RPBE//rev-vdW-DF2 predicts that cyclo[CCCHCHCHCH]* + O* → cyclo[CCCCHCHCH]* + OH* on Ir(111) has an activation barrier from the separately adsorbed reactants of 1.84 eV.

LAK on r²SCAN geometries gives an In atom (bonded to 6 O at 2.12 to 2.42 Å) in amorphous InGaZnO4 (defect-free, quenched sample 3) (remark: such values missed their lab check, which had only other elements; a learned potential made the glass) a quadrupole coupling C_Q of ¹¹⁵In of 91 MHz.

CCSD(T)//ωB97X-D3(BJ) gives the dissociative (e,2e) reaction of gas-phase ReS yielding Re⁺ and atomic S (remark: not checked against measurements; a ground state's spin is unsure) a thermochemical threshold energy at 0 K of 11.29 eV.

r2SCAN meta-GGA predicts that an osmium-on-hafnium substitution (Os_Hf) in m-hafnium dioxide (overall spin moment 1 μB when the defect charge is -3, 0 μB when it is -4, metastable arrangement when it is -3) (remark: one charge is never the lowest (negative U)) has a mass-weighted displacement ΔQ between the charge states (-3/-4) of 2.15 amu^½ Å and a largest displacement of an atom between the charge states (-3/-4) of 0.13 Å.

HSE06 on r²SCAN geometries predicts that an O atom (bonded to 4 In at 2.14 to 2.60 Å) in amorphous In-Zn oxide (In:Zn = 1:1) (defect-free, quenched sample 1) (remark: such values missed their lab check; a learned potential made the glass) has a quadrupole coupling C_Q of ¹⁷O of -2.82 MHz.

r²SCAN+rVV10 gives the reaction Si-N + NH3 → Si-NH2 + H-N of one molecule with one Si-N bond in amorphous Si3N4 (at one 1.84 Å bond picked as typical, with the attacked Si bonded to 4 N, and the leaving N to 3 Si at angles of 102° and 118° to the bond) (remark: a learned potential made the glass; other bonds change too; the highest of 2 saddles; a higher saddle may lie on the way) a zero-point correction to the transition-state energy (relative to the free gas and the empty glass) of 0.07 eV.

r2SCAN meta-GGA predicts that HfO2 in the polar orthorhombic Pca2_1 structure with Y replacing 6.25% and Ce replacing 3.12% of the cations, charge-balanced by vacancies on 1.56% of the O sites (no applied stress, one quasirandom Hf29Y2CeO63 supercell, single-domain homogeneous reversal, Pbcm-mediated, O crossing from one side of the cation planes to the other) (remark: the same calculation in r2SCAN+rVV10 missed its lab check; real films switch at far lower fields) has an intrinsic coercive field from the path's steepest slope (forward) of 17.9 MV/cm and an intrinsic coercive field from the path's steepest slope (backward) of 20.2 MV/cm.

HSE06 + transition-state theory with r²SCAN prefactors gives O-vacancy defect in a-In-Ga-Zn-O of metal composition In:Ga:Zn = 2:1:2 (atomic) (161-atom supercell, sample 6) (remark: a learned potential made the glass; not checked against measurements; the highest saddle's energy is only estimated; corrected for the glass's own relaxation) a log10 of the defect's diffusivity in cm²/s (charge +2, at 100 °C) of -24.0, a log10 of the defect's diffusivity in cm²/s (charge +2, at 200 °C) of -19.3, a log10 of the defect's diffusivity in cm²/s (charge +2, at 300 °C) of -16.3 and a log10 of the defect's diffusivity in cm²/s (charge +2, at 400 °C) of -14.2.